DFT results

| Compound | Symmetry | Theory | Result |
|---|---|---|---|
| Na2TlSbS4 | P-421c | HSE06 | calculated bandgap energy 2.7 eV |
| monoclinic V2FeGe | P2_1/m, no. 11 | r2SCAN | V 3d orbital occupancy per atom 4.0; band center ε_3d − EF of occupied V states -1.96 eV; Fe 3d orbital occupancy per atom 6.8; band center ε_3d − EF of occupied Fe states -2.60 eV; Ge 4s orbital occupancy per atom 1.4; band center ε_4s − EF of occupied Ge states -9.86 eV |